First-principles data

* free-standing (100) slab of monoclinic (P21/c) HfO2 with 6 cation layers, NH3 uptake: 2 per 27 Å² per face: HSE06 on r2SCAN+rVV10 geometries (remark: not checked against measurements; sensitive to the arrangement of H; the k-mesh can miss a band edge) electron affinity (from the bulk band edge, mean of both faces) -0.56 eV
* a free-standing (100) film of 6 cation layers cut from polar orthorhombic (Pca21) ZrO2, polar axis c, with 1 NH3 taken up on each face per 26 Å² cell: one-shot HSE06 on r2SCAN+rVV10 orbitals and geometries (remark: not checked against measurements; sensitive to the arrangement of H; the k-mesh can miss a band edge) electron affinity (from the bulk band edge, mean of both faces) 1.83 eV
* substrate-free Hf0.5Zr0.5O2 film with a thickness of 6 cation layers, cut parallel to the (010) plane of the polar Pca21 crystal, slab with 2 additional O per side in a 27 Å² cell forming surface peroxide, c as the polar axis, Hf planes alternating with Zr planes: one-shot HSE06 on r2SCAN+rVV10 orbitals and geometries (remark: not checked against measurements; the k-mesh can miss a band edge) electron affinity (from the bulk band edge, mean of both faces) 4.37 eV